Simulation summary

compound & symmetry & system & method & lowest optical phonon at the zone centre (negative if imaginary) [cm⁻¹] \\
\hline
Nb10CoRh & C2/m & +3% biaxial strain in the (100) plane, other dimensions held & DFT-PBEsol & -58.39 \\